am-InGaZnO₄, In atom (neighbours O at 2.05, 2.09, 2.19 and 2.20 Å; nearest metal Zn at 3.05 Å; 4.39 Å from the defect) at an O vacancy (charge +1; the missing O was bonded to 2 In, 1 Ga and 1 Zn; nearest metals Zn at 2.2 Å, In at 2.2 Å, In at 2.4 Å, Ga at 2.8 Å and Zn at 3.2 Å) | HSE06 on r2SCAN geometries (remark: a learned potential made the glass; it may ionize in a larger cell; this form is never the stable one in HSE06) | atomic s spin population ρ_s in the PAW sphere: 0.005 electrons | atomic p spin population (PAW sphere): 0.002 electrons | d-projected spin population within the atomic PAW sphere: 0.001 electrons
amorphous mixed oxide of indium, gallium and zinc in the atomic proportions 1:2:1, In atom (neighbours O at 2.05, 2.14, 2.15, 2.18 and 2.35 Å; nearest metal Zn at 2.98 Å; 7.22 Å from the defect) at an O vacancy holding one H (charge 0; as H on metal; the missing O was bonded to 1 In, 1 Ga and 1 Zn; nearest metals In at 2.0 Å, Zn at 2.1 Å, Ga at 2.5 Å, Ga at 3.2 Å and Zn at 3.5 Å) | LAK on r2SCAN geometries (remark: a learned potential made the glass; this form is never the stable one in HSE06) | atomic s spin population ρ_s in the PAW sphere: 0.001 electrons | atomic p spin population (PAW sphere): 0.001 electrons | d-projected spin population within the atomic PAW sphere: 0.000 electrons
the reaction cyclo[C(CH2CH3)CHCH(O)CHCHCH]* → PhEt* + O* on Mo(111), PhEt: ethylbenzene | RPBE//rev-vdW-DF2 (remark: not checked against measurements) | reaction energy with each species adsorbed separately: -0.93 eV
gas-phase dissociation RuMeCl → RuMe + Cl | PBE0-D3(BJ)//ωB97X-D3(BJ) (remark: not checked against measurements; a ground state's spin is unsure) | bond strength (BDE, 0 K): 3.70 eV
amorphous SiO2 with 4.1 OH per nm², reaction [C4H7O2]* + HfCl4 → Cl* + [C4H7O2]HfCl3 at a full inhibitor layer of butanoic acid (bound by nPrCOOH + OH* → C4H7O2* + H2O; 3.4 per nm²), less one molecule per cell,, 1.45 nm² cell, gas at 10 Pa | transition-state theory on r2SCAN+rVV10 (remark: not checked against measurements; a higher saddle may lie on the way; an unconfirmed saddle; one patch of a glass that a learned potential made; the separated products may be too high; the slab has a lower form; with estimated vibrations) | base-10 logarithm of the per-site net rate in s⁻¹ at 150 °C, assuming no competing reactions: -10.0 | base-10 logarithm of the per-site net rate in s⁻¹ at 250 °C, assuming no competing reactions: -5.5 | base-10 logarithm of the per-site net rate in s⁻¹ at 350 °C, assuming no competing reactions: -2.5
N dangling bond (backed by three Ga) near the interface of Al₂O₃ on Al₀.₂₅Ga₀.₇₅N(0001), 1.0 Å into the Al0.25Ga0.75N from interface 2, the N face, (000-1), of Al0.25Ga0.75N against Al2O3, total charge 0, reaction: N-H + H′2 → N-H′ + HH′ | HSE06 + transition-state theory with a kT/h prefactor (remark: one path at one site in one model; more than one step, with one saddle converged; not checked against measurements) | log₁₀ of the forward reaction rate (s⁻¹) including zero-point energy at 125 °C: -11.2 | log₁₀ of the forward reaction rate (s⁻¹) including zero-point energy at 400 °C: -1.1 | decadic logarithm of the ZPVE-corrected rate constant of the reverse reaction in s⁻¹ at 125 °C: -11.2 | decadic logarithm of the ZPVE-corrected rate constant of the reverse reaction in s⁻¹ at 400 °C: -1.1
bare Ru(0001) surface, reaction [C4H4S]* + Ru(tmm)(CO)3 → [C4H4S]Ru(tmm)(CO)2* + CO (Ru(tmm)(CO)3 = tricarbonyl(trimethylenemethane)ruthenium) at a full inhibitor layer of thiophene (bound by thiophene → C4H4S*; 2.5 per nm²), less one molecule per cell,, 1.57 nm² surface unit cell, gas-phase pressure of 10 Pa | transition-state theory on rev-vdW-DF2//r2SCAN+rVV10 (remark: not checked against measurements; from a constrained structure, not a true saddle; the top may be a constrained point on the way into the layer; with estimated vibrations) | log10(k/s⁻¹) from the adsorbed state at 250 °C: 7.4
WOCl₄ on Ir(111) with one fcc-hollow O per four surface Ir atoms in a (2×2) arrangement, coverage 0.98 per nm², reacted: split into WOCl3 (on Ir and O) and Cl (on Ir), 1 W-Cl bond opened | vdW-DF2 (remark: not checked against measurements; other products may be lower) | reactive adsorption energy from the gas (negative if exothermic): -1.92 eV
gas-phase dissociative ionization e⁻ + InH2(NHMe) → InH(NHMe) + H⁺ + 2 e⁻ | r2SCAN-D4//ωB97X-D3(BJ) (remark: not checked against measurements) | thermochemical reaction threshold ΔE(0 K): 16.54 eV
short-circuited Au(111)/Hf₀.₅Zr₀.₅O₂(001)/Au(111) capacitor with a polar Pca2_1 film, ferroelectric: ordered alloy, 8 cation layers, single domain, electrodes: FCC Au strained to the ferroelectric, interfaces: abrupt, polarization reference: cubic fluorite | PBEsol on r2SCAN+rVV10 geometries (remark: the same calculation in r2SCAN+rVV10 missed its lab check; an electrode reconstructed; includes any change in the interface's bonding) | n-type Schottky barrier for P away from the electrode relative to P toward it: 0.05 eV
pair of neutral Te and I atoms in vacuum, lowest electronic state found, unrestricted calculation | scalar-relativistic LDA (remark: unlike r2SCAN's) | net number of unpaired electrons at 0.35 Å: 1 | net number of unpaired electrons at 0.7 Å: 1 | net number of unpaired electrons at 0.9 Å: 3
the gas-phase oxidative addition MoCl4 + Si2H6 → Mo(SiH3)2Cl4 | CCSD(T)//ωB97X-D3(BJ) (remark: the same calculation in ωB97M-V missed its lab check on transition metals' reaction enthalpies) | H(products) − H(reactants) at 298 K: 91.7 kJ mol⁻¹
stepped (0001) surface of 4H-SiC (bilayer step height), all other surface sites capped by H, reaction SiHCl(g) → SiHCl* (addition to dangling bonds; the Si atom bridges the two sites) at two neighbouring atoms of a step's edge (bare C and bare C), 2.62 nm² surface cell | rev-vdW-DF2//r2SCAN+rVV10 (remark: not checked against measurements; one of the step's bonds has already formed) | E_ads before reaction (negative = bound): -3.26 eV
Si0.5Ge0.5(100)-(2×1), with one F on each dimer atom, etch step H(g) → H (on its neighbour Si), with the surface's Ge-Si parted (the first reaction of H• near the Ge-Si dimer bond of (*Si)2(*SiF)GeF), at a site where one Si atom starts bonded to F at 1.59, Ge at 2.38, Ge at 2.39, Ge at 2.46 Å, 1.22 nm² cell | r2SCAN+rVV10 (remark: this method missed its lab check on barriers; another bond may react more easily; no saddle was found; one random arrangement of the alloy; semilocal DFT tends to lower or remove radicals' barriers) | barrier height measured from the initial state of the reaction path: 0.00 eV
Bi-substituted polar orthorhombic ZrO₂ with Bi on 18.8% of cation sites and 4.69% of the O sites vacant to compensate it, unstressed, disorder represented by a single Zr₂₆Bi₆O₆₁ quasirandom cell | r2SCAN+rVV10 (remark: a more distorted form of the stress-free polar phase is lower) | mean Born charge of bismuth: 4.50 e | mean Born charge of zirconium: 5.42 e | mean Born charge of oxygen: -2.75 e
CF on the (211) surface of rhodium | RPBE//rev-vdW-DF2 (remark: the same calculation in rev-vdW-DF2 missed its lab check) | reaction energy to form it from the gases CH₄, HF and H₂: 1.61 eV